First-principles data

formula	space group	case	expt.	theory	remark	result
4H-SiC (P63mc) doped with 7.6×10²⁰ cm⁻³ B (1.56% of the C sublattice)	-	r2SCAN cell dimensions of the dopant-free crystal, periodic neutral dopants, k site 4-fold coordinated by Si, local point group 3m, spin-orbit effects excluded	-	TASK on r2SCAN geometries	not checked against measurements; another form is close in energy, and other methods may prefer it; its carriers are neither clearly free nor bound; the valence band edge is ill-defined	doping-induced shift of the lowest level of the split valence band edge (minority spin) -0.204 eV; minority-spin spectral weight carried by the lowest level arising from the splitting of the valence band maximum (VBM) 44 %; doping-induced energy shift of the second-lowest VBM sublevel, minority spin 0.303 eV; minority-spin spectral weight of the second-lowest VBM sublevel 55 %
4H-SiC	P63mc	interstitial Fe	-	r2SCAN with HSE06 band edges	a lower state may be missing; such peaks were too low in GaN	PL peak position for radiative hole capture by the 0 charge state 1.23 eV
NH2 on Mo(321)	-	surface cell area 1.11 nm²	-	r2SCAN+rVV10//rev-vdW-DF2	-	average formation energy per adsorbed species at 0.9 per square nanometre, relative to NH3 and H2 in the gas phase -1.87 eV; average formation energy per adsorbed species at 3.6 per square nanometre, relative to NH3 and H2 in the gas phase -1.78 eV; average formation energy per adsorbed species at 5.4 per square nanometre, relative to NH3 and H2 in the gas phase -1.64 eV; average formation energy per adsorbed species at 7.2 per square nanometre, relative to NH3 and H2 in the gas phase -1.51 eV; average formation energy per adsorbed species at 9.0 per square nanometre, relative to NH3 and H2 in the gas phase -1.36 eV; average formation energy per adsorbed species at 10.8 per square nanometre, relative to NH3 and H2 in the gas phase -1.19 eV
rock salt AlN with Dy on 16.7% of the cation sites	-	stress-free, one quasi-random Al40Dy8N48 cell	-	HSE06 on r2SCAN+rVV10 geometries	the same calculation in r2SCAN+rVV10 missed its lab check	energy difference from the wurtzite phase, E − E_wurtzite 394.0 meV per formula unit
reaction H2* + Br* → HBr* + H* on Al-terminated γ-TiAl(110)	-	-	-	r2SCAN+rVV10//rev-vdW-DF2	not checked against measurements; the slab's lower magnetic state isn't used	Δ_rE for separately adsorbed species 0.60 eV
bare amorphous InGaZnO4	-	C atom (in C2H5; bonded to 2 H and C, and to In of the surface) of reacted InEt3 (split into C4H10In (on O) and C2H5 (on In)), coverage 0.86 per nm²	-	r2SCAN ΔSCF on r2SCAN+rVV10 geometries	its lab check passed, but had no case like this; one small patch, and a learned potential made the glass; other products may be lower	E_B(C 1s) (adsorbate-free surface E_vac = 0, calibrated to one experimental line) 289.87 eV
amorphous Al2O3 with 7.2 OH/nm²	-	reaction O-[C3H9Si]* + WCl5 → O-WCl4* + [C3H9Si]Cl at a full inhibitor layer of (dimethylamino)trimethylsilane (bound by SiMe3(NMe2) + H* → SiC3H9* + C2H7N; 2.7 per nm²), less one molecule per cell,, 1.11 nm² slab cell, gas phase at 10 Pa	-	transition-state theory on HSE06-D3(BJ)//r2SCAN+rVV10	not checked against measurements; one patch of a glass that a learned potential made; the slab has a lower form; with estimated vibrations	log10 of the site-normalised net rate (s⁻¹) at 250 °C, parallel reactions not considered -2.4; log10 of the site-normalised net rate (s⁻¹) at 400 °C, parallel reactions not considered -1.0; log10 of the site-normalised net rate (s⁻¹) at 550 °C, parallel reactions not considered -1.0
Al(hfac)(CH3)2 adsorbed on Rh(111)	-	hfac: hexafluoroacetylacetonate	-	rev-vdW-DF2	this method missed its lab check; a bond is so stretched that an adsorbate may be little more than its pieces; some starts fell apart, so it may be short-lived	energy of adsorption (negative = exothermic) -2.60 eV; reaction energy of formation from solid aluminum and the gases CH4, H2O, HF and H2 6.56 eV
isolated neutral Cl–Cu diatomic system	-	lowest-energy electronic solution found, vs. two non-interacting atoms	-	scalar-relativistic LDA	not checked against measurements	pair interaction energy at an interatomic distance of 0.5 Å 941.3 eV; pair interaction energy at an interatomic distance of 0.6 Å 516.6 eV; pair interaction energy at an interatomic distance of 0.7 Å 281.0 eV; pair interaction energy at an interatomic distance of 0.8 Å 159.4 eV; pair interaction energy at an interatomic distance of 0.9 Å 94.44 eV; pair interaction energy at an interatomic distance of 1 Å 57.52 eV
the gas-phase reaction [Mg(SMe)2]2 → 2 Mg(SMe)2	-	-	-	ωB97M(2)//PBE0-D3(BJ)	not checked against measurements	298 K dissociation enthalpy 209.2 kJ mol⁻¹
gaseous Zn(OH)(iPr-amd)	-	name: (N,N'-diisopropylacetamidinato)(hydroxo)zinc	-	r2SCAN-D4//ωB97X-D3(BJ)	not checked against measurements; the ion is at best metastable	vertical detachment energy of the anion 0.99 eV
CuAl2	I4/mcm	interstitial C paired with Ti substituting for Al, θ phase structure, 96-site supercell, 4.62 Å apart, sharing 1 host neighbour, C beside 4 Al	-	r2SCAN	-	shortest C-Al interatomic distance 1.94 Å
N-for-C substitution in the near-interface region of the SiO2/4H-SiC(11-20) stack	-	2.4 Å into the 4H-SiC from interface 1	-	HISS	one site in one model; shallow levels aren't counted	favoured charge state with the Fermi energy at the 4H-SiC VBM 1 e; q(E_F = E_C), 4H-SiC -1 e
pristine Ir(111)	-	N atom (bonded to 2 H and C, and to Ir of the surface) of intact adsorbed aniline, θ = 0.98 nm⁻²	-	PBEsol ΔSCF on r2SCAN+rVV10 geometries	not checked against measurements	core-level N 1s binding-energy shift (relative to N bonded to 2 H and C in gaseous aniline, after adding the adsorbate-free surface's work function) 0.68 eV
alpha-Ti	P63/mmc	-	a = 2.951, c = 4.679 Å	PBEsol	the lattice has imaginary phonons at 295 K in one or more functionals	lattice parameter a 2.901 Å; c 4.5903 Å
additional aluminum atom in the amorphous Ta39Al14N47 matrix	-	relaxed from the largest voids, site-averaged	-	PBEsol on r2SCAN geometries	not checked against measurements; a learned potential made the glass	formation energy with μ_Al = E(bulk Al) 0.62 eV
fluorinated (10-10) facet of wurtzite-phase ZnO carrying 11.9 F per square nanometre	-	reaction Zn* + 2 F* + 2 H2(g) → Zn vacancy + ZnH2(g) + 2 HF(g) at a top Zn atom (originally bonded to 4 F and 1 O), 1.34 nm² surface cell	-	RPBE//r2SCAN+rVV10	r2SCAN+rVV10 missed its lab check on which materials etch; the surface is metastable, as it has a lower form	overall reaction energy, normalised to the number of atoms removed 2.28 eV
a-In–Ga–Zn–O with cation ratio In:Ga:Zn = 3:2:1	-	Ga atom (bonded to 4 O; 3.10 Å from the defect) at an O vacancy holding one H (charge -1; as H on metal; the missing O was bonded to 2 In, 1 Ga and 1 Zn; nearest metals Ga at 2.1 Å, In at 2.1 Å, Zn at 2.4 Å, In at 2.5 Å and In at 3.6 Å)	-	HSE06 on r2SCAN geometries	such values missed their lab check; a learned potential made the glass; metals trap two of the electrons, and in HSE06 such forms are almost never as stable as charge +1; includes a lasting rearrangement of the glass	C_Q (e²qQ/h) of ⁷¹Ga -10.9 MHz
otherwise H-covered Si(110)	-	band of the bend of SiH bonded to two Cl and Ge (the lower in wavenumber of 2 such; one mode per cell) at the reacting site after the step SiH2Cl2(g) → SiHCl2* + H* (at two bonded surface atoms (bare Ge and bare Ge)), 1.3 nm² cell	-	rev-vdW-DF2	not checked against measurements; the product may have lower forms	IR band intensity per simulation cell (electric field along the surface normal) 63 km/mol
isolated neutral Ni–Ba diatomic system	-	classical trajectories on the repulsive branch of the lowest potential curve found, at the stated c.m. energy	-	scalar-relativistic r2SCAN	not checked against measurements	diffusion cross section at 100 eV 4.16 Å²; diffusion cross section at 300 eV 2.73 Å²; diffusion cross section at 1000 eV 1.56 Å²; diffusion cross section at 3000 eV 0.830 Å²
amorphous Si3N4, surface groups: 4.3 NH2/nm² + 4.3 NH/nm²	-	reaction Mo(CO)6 → Mo(CO)5* + CO, 1.16 nm² supercell	-	r2SCAN+rVV10	not checked against measurements; its edge-sharing tetrahedra may be unusually reactive; one patch of a glass that a learned potential made; the slab has a lower form	reaction energy with the products still adsorbed, referenced to the separated reactants -0.36 eV; overall reaction energy, separated reactants to separated products -0.04 eV; energy required to desorb the gaseous product 0.32 eV
isolated neutral K–Re diatomic system	-	lowest-lying state found, taken as positive with the positive pole at Re	-	scalar-relativistic r2SCAN	-	electric dipole moment at an internuclear distance of 0.3 Å -3.35 D; electric dipole moment at an internuclear distance of 0.35 Å -1.95 D; electric dipole moment at an internuclear distance of 0.4 Å -1.61 D; electric dipole moment at an internuclear distance of 0.45 Å -1.73 D; electric dipole moment at an internuclear distance of 0.5 Å -1.74 D; electric dipole moment at an internuclear distance of 0.6 Å -1.15 D
hydrogen interstitial (H_i) in a-In-Ga-Zn-O with In:Ga:Zn = 2:2:1	-	hydroxyl on Zn and In (O–metal distances 1.98 and 2.16 Å in that order), charge -1, closest O to H outside the hydroxyl at 1.81 Å	-	r2SCAN	a learned potential made the glass; this method's wavenumbers just missed their lab check	harmonic wavenumber of the O–H stretching mode 3389 cm^-1; d(O–H) 0.983 Å; Bader charge of H 0.61 e
SiFCH3(ads) → SiCH3(ads) + F(ads) on Si-terminated PtSi(011) (axes b < a < c)	-	-	-	RPBE//rev-vdW-DF2	not checked against measurements	Δ_rE for separately adsorbed species -0.28 eV